Calculated properties

formula & case & functional & principal ⁷Li hyperfine value (smallest in size) [MHz] & principal ⁷Li hyperfine value (middle in size) [MHz] & principal ⁷Li hyperfine value (largest in size) [MHz] \\
\hline
aluminium nitride & Ga-on-Al substitution adjacent to a Li-on-Al substitution, charge -1, spin 1/2, about Cs symmetry, nucleus: Li with 4 N at 1.95 to 2.36 Å, part of the defect, 2.36 Å from the atom with the most spin & HSE06 & -1.97 & -9.74 & -9.92 \\